Calculated properties

Formula  Case  Theory  Remark  Result
molecular O2 interstitial defect in a-InGaZnO4 cooled at a rate of 270 K ps⁻¹  mean over sites beside voids  HSE06 (relaxed in HSE06)  a learned potential made the glass; not checked against measurements, and a related check on crystals missed  effective correlation energy U_eff 0.41 eV
O-site N in amorphous In-Ga mixed oxide ([In]:[Ga] = 1:1)  at an O site originally bonded to Ga at 1.82 Å, In at 2.03 Å, Ga at 2.11 Å  HSE06 (relaxed in HSE06)  a learned potential made the glass; not checked against measurements, and a related check on crystals missed; one site in one model; includes a lasting rearrangement of the glass  effective correlation energy U_eff -0.52 eV
C vacancy near the interface of SiO2 on 4H-SiC(11-20)  0.8 Å into the 4H-SiC from interface 2, at a site bonded to 1 O + 3 Si  HISS  one site in one model; the defect moves or rebonds away from this site; includes a wider rearrangement of the stack; the same calculation in HSE06 missed its lab check  spacing of the (q/q−1) and (q+1/q) charge transition levels, U_eff = ε(q/q−1) − ε(q+1/q), at q = +1 -0.20 eV; spacing of the (q/q−1) and (q+1/q) charge transition levels, U_eff = ε(q/q−1) − ε(q+1/q), at q = 0 1.87 eV; spacing of the (q/q−1) and (q+1/q) charge transition levels, U_eff = ε(q/q−1) − ε(q+1/q), at q = -1 -0.12 eV
substitutional nitrogen impurity (N_O) in amorphous In-Ga-Zn-O of composition In:Ga:Zn = 1:3:2  at the oxygen site bound to gallium at 1.82 and 1.83 Å and to zinc at 1.99 Å before defect formation  HSE06  a learned potential made the glass; not checked against measurements, and a related check on crystals missed; a single hole may be bound too weakly; one site in one model  effective correlation energy U_eff 0.03 eV
interstitial O in amorphous In-Ga oxide (In:Ga = 1:5)  at a site where it rests at charge 0 as a peroxide ion, with O bonded to Ga at 1.97 Å, Ga at 2.01 Å, and O bonded to Ga at 1.92 Å, Ga at 2.02 Å  DD-PBE0  a learned potential made the glass; not checked against measurements, and a related check on crystals missed; a single hole may be bound too weakly; one site in one model  effective correlation energy U_eff -1.51 eV
O-site N in amorphous In-Ga mixed oxide ([In]:[Ga] = 2:1)  site-averaged value  r2SCAN  a learned potential made the glass; not checked against measurements, and a related check on crystals missed; a single hole may be bound too weakly  effective correlation energy U_eff 0.18 eV
substitutional nitrogen impurity (N_O) in amorphous In-Ga-Zn-O of composition In:Ga:Zn = 4:2:3  parent site O, CN = 3: Ga (1.80 Å), Zn (1.89 Å), In (2.14 Å)  DD-PBE0  a learned potential made the glass; not checked against measurements, and a related check on crystals missed; a single hole may be bound too weakly; one site in one model  effective correlation energy U_eff -0.28 eV
O-site N in amorphous In-Zn mixed oxide ([In]:[Zn] = 1:1)  at an O site with original bond lengths of 1.97, 1.98 and 2.02 Å (Zn–O) and 2.21 Å (In–O)  HSE06  a learned potential made the glass; not checked against measurements, and a related check on crystals missed; a single hole may be bound too weakly; one site in one model  effective correlation energy U_eff -0.21 eV
O-site N in amorphous Ga-Zn mixed oxide ([Ga]:[Zn] = 2:1)  O site, first coordination shell in the undefected structure: 3 Ga at 1.86, 1.92, 2.02 Å  HSE06  a learned potential made the glass; not checked against measurements, and a related check on crystals missed; a single hole may be bound too weakly; one site in one model; includes a lasting rearrangement of the glass  effective correlation energy U_eff 0.12 eV
self-trapped holes (peroxide, charge state +2) in amorphous Ga-Zn-O (Ga:Zn = 5:1)  on atoms within a few Å of an O site at the top of the valence band, originally bonded to Zn at 1.89 Å, Ga at 1.90 Å, Zn at 1.95 Å  HSE06 (relaxed in HSE06)  a learned potential made the glass; not checked against measurements, and a related check on crystals missed; one site in one model  effective correlation energy U_eff -0.61 eV
P on In's site near the interface of Al2O3 on In-terminated InP(001)  0.9 Å into the InP from interface 1, the upper cation-terminated (001) face of InP against Al2O3, at a site bonded to 3 O + 2 P  TASK  one site in one model; a charge may be bound only by the small cell; the same calculation in HSE06 missed its lab check  spacing of the (q/q−1) and (q+1/q) charge transition levels, U_eff = ε(q/q−1) − ε(q+1/q), at q = -1 0.25 eV
missing O atom near the interface of amorphous ZrO2 with amorphous Al2O3  z = 0.1 Å into a-Al2O3 (z = 0 at interface 1), bonding neighbors: 1 Al, 2 Zr  r2SCAN  one site in one model; a nearby site is lower; a lower state of another sort isn't counted; the same calculation in HSE06 missed its lab check  spacing of the (q/q−1) and (q+1/q) charge transition levels, U_eff = ε(q/q−1) − ε(q+1/q), at q = -1 0.59 eV
a-In-Ga-Zn-O (In:Ga:Zn = 1:4:1) containing an O_i defect  at a site where it rests at charge 0 as a peroxide ion, with O bonded to In at 2.17 Å, In at 2.23 Å, and O bonded to Ga at 1.93 Å, Ga at 2.02 Å  HSE06 (relaxed in HSE06)  a learned potential made the glass; not checked against measurements, and a related check on crystals missed; one site in one model  effective correlation energy U_eff -0.65 eV
substitutional nitrogen impurity (N_O) in amorphous In-Ga-Zn-O of composition In:Ga:Zn = 5:1:6  parent site O, CN = 3: Ga (1.83 Å), Zn (1.90 Å), In (2.20 Å)  DD-PBE0  a learned potential made the glass; not checked against measurements, and a related check on crystals missed; a single hole may be bound too weakly; one site in one model  effective correlation energy U_eff 0.11 eV
self-trapped holes (peroxide, charge state +2) in amorphous In-Zn-O (In:Zn = 2:1)  on atoms within a few Å of an O site at the top of the valence band, originally bonded to Zn at 1.91 Å, Zn at 2.13 Å, In at 2.14 Å, In at 2.18 Å  HISS  a learned potential made the glass; not checked against measurements, and a related check on crystals missed; a single hole may be bound too weakly; one site in one model; includes a lasting rearrangement of the glass  effective correlation energy U_eff -1.10 eV
molecular O2 at an interstitial site in a-Ga-Zn-O (Ga:Zn atomic ratio 1:1)  next to a void, where at charge 0 it settles as molecular O2 in the triplet state, one O lacking metal bonds and the other forming a 2.39 Å bond to Zn  HISS  a learned potential made the glass; not checked against measurements, and a related check on crystals missed; one site in one model  effective correlation energy U_eff -0.24 eV
V_N near the interfaces of Si3N4 on polar-terminated GaN  amorphous Si3N4 on GaN(000-1) (N face), interface no. 2, 5.3 Å from the interface into the Si3N4, site with 3 Si nearest neighbours  TASK  one site in one model; includes a wider rearrangement of the stack; the defect moves or rebonds away from this site; the same calculation in HSE06 missed its lab check  spacing of the (q/q−1) and (q+1/q) charge transition levels, U_eff = ε(q/q−1) − ε(q+1/q), at q = +1 0.90 eV; spacing of the (q/q−1) and (q+1/q) charge transition levels, U_eff = ε(q/q−1) − ε(q+1/q), at q = 0 0.56 eV
single N-for-O substitution in amorphous-phase Ga2O3  O site, first coordination shell in the undefected structure: 3 Ga at 1.79, 1.86, 1.98 Å  HSE06 (relaxed in HSE06)  a learned potential made the glass; not checked against measurements, and a related check on crystals missed; one site in one model  effective correlation energy U_eff 0.91 eV
interstitial hydrogen near the interface between Si4O5N2 and Si(001)  d = 0.4 Å into Si from interface 2, 1-fold Si coordination for q = +1, 1-fold for q = -1  HSE06  one site in one model; this method missed its lab check  spacing of the (q/q−1) and (q+1/q) charge transition levels, U_eff = ε(q/q−1) − ε(q+1/q), at q = 0 0.14 eV
O vacancy near the interface of Hf0.5Zr0.5O2 on SiO2 on Si(001)  in SiO2 (amorphous), 2.2 Å away from its boundary with the upper (001) side of the Si slab, interface no. 1, site with 2-fold silicon coordination  HSE06  one site in one model; not converged with the cell's size; this method missed its lab check  spacing of the (q/q−1) and (q+1/q) charge transition levels, U_eff = ε(q/q−1) − ε(q+1/q), at q = +1 0.08 eV
near-interface Si dangling bond (back bonds: 2 Si, 1 O) in HfO2 on Si(001)  in the silicon layer, 0.6 Å away from interface 2 with HfO2, bottom (001) face  HSE06  one site in one model; this method failed its lab check  spacing of the (q/q−1) and (q+1/q) charge transition levels, U_eff = ε(q/q−1) − ε(q+1/q), at q = 0 0.68 eV
molecular O2 at an interstitial site in a-In-Ga-O (In:Ga atomic ratio 1:2)  mean over sites beside voids  r2SCAN  a learned potential made the glass; not checked against measurements, and a related check on crystals missed  effective correlation energy U_eff 0.31 eV
peroxide defect formed by hole self-trapping (charge state +2) in amorphous In-Ga-Zn-O (In:Ga:Zn = 1:2:1)  on atoms within a few Å of an O site at the top of the valence band, originally bonded to Ga at 1.92 Å, Zn at 1.92 Å, Zn at 1.95 Å, In at 2.41 Å  DD-PBE0  a learned potential made the glass; not checked against measurements, and a related check on crystals missed; a single hole may be bound too weakly; one site in one model; includes a lasting rearrangement of the glass  effective correlation energy U_eff -0.54 eV
interstitial O near the interface of amorphous HfO2 on amorphous InGaZnO4  1.4 Å into the amorphous InGaZnO4 from interface 1, bonded to 1 O at charge +2, bonded to 1 Ga + 3 Zn at charge -2  HISS  one site in one model; includes a wider rearrangement of the stack; the defect moves or rebonds away from this site; not converged with the cell's size; the same calculation in HSE06 missed its lab check  spacing of the (q/q−1) and (q+1/q) charge transition levels, U_eff = ε(q/q−1) − ε(q+1/q), at q = +1 -1.13 eV
O vacancy near the interface of HfO2 on SiO2 on Si(001)  0.1 Å into the amorphous HfO2 from interface 2, the first interface of SiO2 with HfO2, at a site bonded to 2 Hf + 1 Si  r2SCAN  one site in one model; a nearby site is lower; a lower state of another sort isn't counted; the defect moves or rebonds away from this site; not converged with the cell's size; the same calculation in HSE06 missed its lab check  spacing of the (q/q−1) and (q+1/q) charge transition levels, U_eff = ε(q/q−1) − ε(q+1/q), at q = 0 1.73 eV
missing O atom near the interface of amorphous Al2O3 with amorphous SiO2  site in the amorphous Al2O3 film, 5.4 Å off interface 2, CN = 2 (Al)  HSE06  one site in one model; a nearby site is lower; a lower state of another sort isn't counted; includes a wider rearrangement of the stack; not converged with the cell's size; a lower structure may be missing; this method missed its lab check  spacing of the (q/q−1) and (q+1/q) charge transition levels, U_eff = ε(q/q−1) − ε(q+1/q), at q = +1 -1.47 eV
an O vacancy near the interface of SiO2 on Si(001) (model 2)  5.2 Å into the amorphous SiO2 from interface 1, at a site bonded to 2 Si  TASK  one site in one model; the same calculation in HSE06 missed its lab check  spacing of the (q/q−1) and (q+1/q) charge transition levels, U_eff = ε(q/q−1) − ε(q+1/q), at q = +1 -2.16 eV
interstitial O2 in a-InGaZnO with In:Ga:Zn = 1:1:4  next to a void, where at charge 0 it settles as molecular O2 in the triplet state, one O lacking metal bonds and the other forming a 2.30 Å bond to Zn  DD-PBE0  a learned potential made the glass; not checked against measurements, and a related check on crystals missed; one site in one model; includes a lasting rearrangement of the glass  effective correlation energy U_eff 0.28 eV
substitutional nitrogen impurity (N_O) in amorphous In-Ga-Zn-O of composition In:Ga:Zn = 4:1:1  on the site of a host O formerly bound to In (2.12 Å), In (2.15 Å), In (2.17 Å) and In (2.20 Å)  DD-PBE0  a learned potential made the glass; not checked against measurements, and a related check on crystals missed; a single hole may be bound too weakly; one site in one model  effective correlation energy U_eff -0.65 eV
missing O atom near the interface of amorphous Al2O3 with amorphous InGaZnO4  z = 2.4 Å into a-InGaZnO4 (z = 0 at interface 1), bonding neighbors: 2 Ga, 1 Zn  TASK  one site in one model; a nearby site is lower; a lower state of another sort isn't counted; not converged with the cell's size; a lower structure may be missing; the same calculation in HSE06 missed its lab check  spacing of the (q/q−1) and (q+1/q) charge transition levels, U_eff = ε(q/q−1) − ε(q+1/q), at q = +1 -0.75 eV
H_i near the interface of Si0.75Ge0.25 pseudomorphically grown on Si(001)  d = 6.8 Å into Si from interface 1, 2-fold Si coordination for q = +1, 1-fold for q = -1  HISS  one site in one model; the same calculation in HSE06 missed its lab check  spacing of the (q/q−1) and (q+1/q) charge transition levels, U_eff = ε(q/q−1) − ε(q+1/q), at q = 0 -0.27 eV
missing O atom near the interface of amorphous Al2O3 with amorphous InGaZn4O7  z = 0.7 Å into a-Al2O3 (z = 0 at interface 1), bonding neighbors: 2 Al, 1 Zn  HSE06  one site in one model; includes a wider rearrangement of the stack; not converged with the cell's size; a lower structure may be missing; this method missed its lab check  spacing of the (q/q−1) and (q+1/q) charge transition levels, U_eff = ε(q/q−1) − ε(q+1/q), at q = +1 -1.46 eV